1. amorphous SiO2 with 4.1 OH per 100 Å² of surface, reaction O-H* + PH3 → O-PH2* + H2, 10 Pa gas pressure, 1.45 nm² cell: transition-state theory on ωB97M-V//r2SCAN+rVV10 (remark: r2SCAN+rVV10 missed its lab check on sticking probabilities; one patch of a glass that a learned potential made; the slab has a lower form) log10(net TOF / s⁻¹) at 150 °C, without competing reactions -31.2, log10(net TOF / s⁻¹) at 250 °C, without competing reactions -25.2, log10(net TOF / s⁻¹) at 350 °C, without competing reactions -21.0, log10(net TOF / s⁻¹) at 450 °C, without competing reactions -18.0
2. clean (0001) facet of Ru, reaction Ru(chd)(CO)3 → Ru(chd)(CO)2* + CO* (Ru(chd)(CO)3 = tricarbonyl(1,3-cyclohexadiene)ruthenium) at a full inhibitor layer of acetylacetone (enol) (bound by Hacac → C5H7O2* + ½ H2; 2.5 per nm²), 10 Pa gas pressure, 1.57 nm² cell: transition-state theory on optB88-vdW//r2SCAN+rVV10 (remark: not checked against measurements; from a constrained structure, not a true saddle; the inhibitors move aside, over an unknown barrier; the top may be a constrained point on the way into the layer; with estimated vibrations) log10(net TOF / s⁻¹) at 150 °C, without competing reactions -8.0, log10(net TOF / s⁻¹) at 250 °C, without competing reactions -6.9, log10(net TOF / s⁻¹) at 350 °C, without competing reactions -6.1
3. β-Si3N4(0001) with 6.0 OH and 6.0 NH per nm², reaction OH* + Hacac → acac* + H2O (Hacac = acetylacetone (enol)), 1.50 nm² cell, gas at 10 Pa: transition-state theory on optB88-vdW//r2SCAN+rVV10 (remark: r2SCAN+rVV10 missed its lab check on sticking probabilities; the slab has a lower form) log10(net TOF / s⁻¹) at 150 °C, without competing reactions -16.5, log10(net TOF / s⁻¹) at 250 °C, without competing reactions -13.6, log10(net TOF / s⁻¹) at 350 °C, without competing reactions -11.7, log10(net TOF / s⁻¹) at 450 °C, without competing reactions -10.2
4. amorphous HfO2 with 6.7 OH per 100 Å² of surface, reaction HfCl4 → HfCl3* + Cl* at a full inhibitor layer of 2,2,6,6-tetramethyl-3,5-heptanedione (enol) (bound by Hthd + OH* → C11H19O2* + H2O; 1.7 per nm²), less one molecule per cell,, 10 Pa gas pressure, 1.19 nm² cell: transition-state theory on rev-vdW-DF2//r2SCAN+rVV10 (remark: not checked against measurements; one patch of a glass that a learned potential made; the product can fall back, so it assumes a further step that takes 1 s; with estimated vibrations) log10(net TOF / s⁻¹) at 150 °C, without competing reactions 2.2, log10(net TOF / s⁻¹) at 250 °C, without competing reactions 1.9, log10(net TOF / s⁻¹) at 350 °C, without competing reactions 1.8
5. bare W(110), reaction Mo(NMe2)4 → Mo(NMe2)3* + NMe2* (Mo(NMe2)4 = tetrakis(dimethylamido)molybdenum) at a full inhibitor layer of butanethiol (bound by BuSH → C4H9* + S* + ½ H2; 2.7 per nm²), 1.48 nm² cell, gas at 10 Pa: transition-state theory on rev-vdW-DF2//r2SCAN+rVV10 (remark: not checked against measurements; an unconfirmed saddle; the inhibitors move aside, over an unknown barrier; the product can fall back, so it assumes a further step that takes 1 s; with estimated vibrations) log10(net TOF / s⁻¹) at 150 °C, without competing reactions -16.1, log10(net TOF / s⁻¹) at 250 °C, without competing reactions -14.5, log10(net TOF / s⁻¹) at 350 °C, without competing reactions -14.7
6. amorphous Al2O3 with 7.2 OH per 100 Å² of surface, reaction O-H* + GaMe3 → O-GaMe2* + CH4 (GaMe3 = trimethylgallium) at a full inhibitor layer of (dimethylamino)trimethylsilane (bound by SiMe3(NMe2) + H* → SiC3H9* + C2H7N; 2.7 per nm²), 10 Pa gas pressure, 1.11 nm² cell: transition-state theory on ωB97M-V//r2SCAN+rVV10 (remark: not checked against measurements; one patch of a glass that a learned potential made; the slab has a lower form; with estimated vibrations) log10(net TOF / s⁻¹) at 150 °C, without competing reactions -6.4, log10(net TOF / s⁻¹) at 250 °C, without competing reactions -5.6, log10(net TOF / s⁻¹) at 350 °C, without competing reactions -5.0